gas-phase reaction SnH3(OtBu) → SnH2 + tBuOH / PBE0-D3(BJ) / modulus of the imaginary harmonic frequency of the transition structure: 1399 cm⁻¹ / r‡(Sn···H), breaking: 1.776 Å / r‡(Sn···O), breaking: 2.143 Å / TS O-H bond distance (bond being made): 1.471 Å
amorphous InGaZnO4 quenched at 270 K/ps, Zn atom (bonded to 4 O; 2.61 Å from the defect) at interstitial H (charge +1; as a hydroxyl; nearest metals Zn at 2.6 Å, Zn at 2.6 Å, Zn at 2.7 Å, In at 2.9 Å and Ga at 3.1 Å) / DFT (r2SCAN) (remark: such values missed their lab check; a learned potential made the glass) / zinc-67 quadrupolar coupling C_Q: 35.2 MHz / η_Q: 0.12
Y-substituted polar orthorhombic Hf0.25Zr0.75O2 with Y on 12.5% of cation sites and 3.12% of the O sites vacant to compensate it, fully relaxed, single Zr21Hf7Y4O62 SQS / hybrid DFT (HSE06) (remark: a more distorted form of the stress-free polar phase is lower) / tr(ε^S)/3 (static, relative): 24.5 / static relative permittivity ε_r along the long axis a at constant strain: 21.1 / constant-strain static dielectric constant, b-axis component: 24.0 / κ along the polar axis c (static, fixed strain): 28.3
WC-type TaN, Si-on-Ta substitution / RPBE (remark: a doubtful electronic state; not checked against measurements) / lowest principal elastic dipole moment (positive sign: defect expands the lattice): -5.6 eV / middle principal value of the elastic dipole tensor P_ij (positive = expands the crystal): -5.6 eV / elastic dipole tensor, max. principal value (> 0 for expansion): 4.8 eV
wurtzite BeO (P63mc, #186), C-on-Be substitution, +2 charge state, excluding phonon scattering by free carriers, isotropic average / PBEsol (partly with r2SCAN force constants) + T-matrix and Boltzmann transport (remark: the same calculation in r2SCAN missed its lab check on dopants that give free carriers; the defect's scattering is probably a little low) / threshold defect concentration (10% decrease in lattice thermal conductivity κ_lat, 300 K): 7.3e+18 cm⁻³ / threshold defect concentration (50% decrease in lattice thermal conductivity κ_lat, 300 K): 1.1e+20 cm⁻³
bcc Mo(211) with one surface Mo vacancy per cell, 146 Å² surface cell / LAK + Boltzmann transport (remark: the same calculation in r2SCAN missed its lab check) / fraction of drift momentum lost in surface scattering, 1 - p (0 if specular): 0.644 / one surface's contribution to (ρ − ρ_0)d in a thick film, averaged over all current directions: 7.64 μΩ cm nm / thickness-normalised excess resistivity Δρ·d for one surface of a thick film, current in the [1-1-1] direction: 6.62 μΩ cm nm / thickness-normalised excess resistivity Δρ·d for one surface of a thick film, current in the [01-1] direction: 8.66 μΩ cm nm / non-specular (diffuse) scattering cross section per defect: 40.9 Å² / Δ(ρt) relative to the clean surface, per defect per nm²: 4.85 μΩ cm nm
Sc-substituted polar orthorhombic Hf0.5Zr0.5O2 with Sc on 6.25% of cation sites and 1.56% of the O sites vacant to compensate it, (001)-oriented film at -3% biaxial strain, single Hf15Zr15Sc2O63 special quasirandom structure / DFT (LDA) (remark: not checked against measurements) / unit-cell parameter a: 5.031 Å / lattice constant b: 4.846 Å / c: 5.136 Å
the Si adatom on Si/Ti-terminated C49 TiSi2(130), ideal cut, lowest-energy termination / DFT (PBEsol) (remark: the same calculation in r2SCAN missed its lab check on pure metals' adatoms; this ideal face wouldn't be stable in equilibrium) / E_m∥, migration barrier in the [001] direction: 0.18 eV
amorphous SiO2 with 4.1 OH/nm², band of the antisymmetric deformation of CH3 bonded to C (2 modes per cell) at the reacting site after the step O-H* + Si(nPr)Cl3 → O-Si(nPr)Cl2* + HCl, A_cell = 1.5 nm² / DFT (PBEsol) (remark: such values missed their lab check in r2SCAN+rVV10; one small patch, and a learned potential made the glass; the product may have lower forms) / intensity-weighted band center in the harmonic approximation: 1425 cm⁻¹
wurtzite ZnO, Ge-on-Zn substitution, defect charge +2, conc. 1E20 cm-3, w/o free-carrier scattering, directional avg. / r2SCAN + T-matrix and Boltzmann transport (remark: this method missed its lab check on dopants that give free carriers; the defect's scattering is probably a little low) / loss of lattice thermal conductivity (LTC) at 300 K: 23 % / increase in inverse thermal conductivity at 300 K: 6.1 m K/kW
amorphous mixed oxide of indium, gallium and zinc in the atomic proportions 3:1:1, O atom (bonded to 3 In; to 4 In without the defect; 2.06 Å from the defect) at interstitial H (charge +1; as a hydroxyl; nearest metals In at 2.5 Å, Zn at 2.6 Å, In at 2.8 Å, In at 2.8 Å and Zn at 2.8 Å) / DFT (r2SCAN) (remark: such values missed their lab check; a learned potential made the glass; includes a lasting rearrangement of the glass) / ¹⁷O quadrupole coupling constant (C_Q): 3.21 MHz / η_Q: 0.41
4H-SiC, Mg-on-Si substitution, 4H polytype, charge +1, spin 3/2, on the quasi-cubic site of Si, about C3v symmetry, nucleus: Mg with 4 C at 2.11 to 2.16 Å, part of the defect, 2.11 Å from the atom with the most spin / PBEsol on HSE06 geometries / ²⁵Mg quadrupolar coupling constant C_Q: 2.48 MHz / N↑ − N↓ in the atom's Voronoi cell: 0.118 electrons
otherwise H-covered Si(110), reaction SiH3Cl(g) → SiH3* + Cl* (dissociative adsorption) at two bonded surface atoms (bare Si and bare Si), 1.25 nm² cell / HSE06-D3(BJ)//r2SCAN+rVV10 with a CCSD(T) cluster correction (remark: not checked against measurements) / adsorption energy before reaction, E(adsorbed) − E(separated): -0.39 eV / reaction energy from separated reactants to product: -2.43 eV
free pair of neutral xenon and hafnium atoms, lowest-energy state found, separate α and β spatial orbitals / scalar-relativistic ωB97M-V (remark: unlike r2SCAN's) / difference between the numbers of majority- and minority-spin electrons at 0.45 Å: 2 / difference between the numbers of majority- and minority-spin electrons at 1.3 Å: 0.00 / difference between the numbers of majority- and minority-spin electrons at 1.5 Å: 2 / difference between the numbers of majority- and minority-spin electrons at 1.6 Å: 2
Sn on Mo's site in free-standing monolayer 2H-MoTe2 / hybrid DFT (HSE06) (remark: may be a broken-symmetry spin state; such sites, shapes and spins missed their lab check) / net spin magnetic moment (q = -1): 1 μB / net spin magnetic moment (q = -2): 0.0 μB
ZrO2(-111) (monoclinic, fluorinated surface, 18.0 F/nm²), reaction Zr* + 4 F* + 2 H(Me2amd)(g) → Zr vacancy + ZrF2(Me2amd)2(g) + 2 HF(g) (Me2amd = N,N'-dimethylacetamidinate) at a top Zr atom (originally bonded to already come out onto the surface, 6.4 Å from its site, and has 6 F), reconstructed surface, 1.33 nm² cell / RPBE//r2SCAN+rVV10 (remark: r2SCAN+rVV10 missed its lab check on which materials etch; the surface has many rebuilt forms, and lower ones may exist; the surface is metastable, as it has a lower form) / ΔE_rxn per atom removed (overall reaction): 2.31 eV
the gas-phase dissociative electron attachment e⁻ + SiCl2(NCO) → SiCl2⁻ + NCO / ωB97M-V//ωB97X-D3(BJ) (remark: not checked against measurements) / 0 K thermochemical threshold energy: 1.91 eV
bare ruthenium(0001), reaction [C4H7O2]* + HfCl4 → Cl* + [C4H7O2]HfCl3* at a full inhibitor layer of butanoic acid (bound by nPrCOOH → C4H7O2* + ½ H2; 6.3 per nm²), less one molecule per cell,, slab cell with a surface area of 1.57 nm² / rev-vdW-DF2//r2SCAN+rVV10 (remark: not checked against measurements; from a constrained structure, not a true saddle; the top may be a constrained point on the way into the layer) / TS energy relative to separated reactants: 1.57 eV
NbN (P-6m2, #187), Ru at an interstitial site / DFT (r2SCAN) / q_Bader(Ru): -0.42 e / magnetic moment on the Ru atom: 0.0 μB / defect relaxation volume: 22.8 Å^3 / minimum Ru-N distance: 1.91 Å / minimum Ru-Nb distance: 2.29 Å
amorphous AlF3, reaction Al* + F* + SiCl4(g) → AlCl* + SiFCl3(g) at a top Al atom (originally bonded to 5 F), A = 1.39 nm² per surface cell / RPBE//r2SCAN+rVV10 (remark: not checked against measurements; one site of one small amorphous model) / energy of reaction for ligand uptake: -0.14 eV
vacuum-separated HfO2 (100) slab containing 6 cation planes and constructed from the non-centrosymmetric orthorhombic structure (space group Pca2_1), polar axis: c, surface substitution: one O by 2 F, substitutions per face: 1, cell area: 25 Å² / one-shot HSE06 on r2SCAN+rVV10 orbitals and geometries (remark: not checked against measurements; the k-mesh can miss a band edge) / EA (bulk band edge, mean of both faces): 2.81 eV
clean Cu(110) surface after uptake of 8.4 H atoms/nm², reaction 1/2 H2(g) → H(surface), A = 0.72 nm² per surface cell / RPBE//r2SCAN+rVV10 (remark: r2SCAN+rVV10 missed its lab check) / integral reaction energy at this coverage, averaged from zero coverage: -0.03 eV / mean energy change of the reaction on going from 5.6 nm⁻² to this coverage: -0.07 eV
free pair of neutral bromine and silver atoms, lowest-lying state found, measured from the free-atom dissociation limit / scalar-relativistic CCSD(T) (remark: not checked against measurements) / two-body interaction energy at 0.45 Å separation: 3370.1 eV / two-body interaction energy at 0.5 Å separation: 2407.1 eV / two-body interaction energy at 0.6 Å separation: 1334.4 eV / two-body interaction energy at 0.7 Å separation: 799.8 eV / two-body interaction energy at 0.8 Å separation: 492.4 eV / two-body interaction energy at 0.9 Å separation: 300.6 eV
hydroxylated alpha-Al2O3 (0001) surface with 15.3 bridging OH groups per square nanometre, reaction O-AlMe(OiPr)* → O-AlHMe* + Me2C=O (β-hydride elimination; following O-H* + AlMe2(OiPr) → O-AlMe(OiPr)* + CH4; the grafted Al is bonded to one O and one OH of the surface), lateral cell area of 1.37 nm² / r2SCAN+rVV10 / Al-H internuclear distance across the new bond in the optimized product structure: 1.64 Å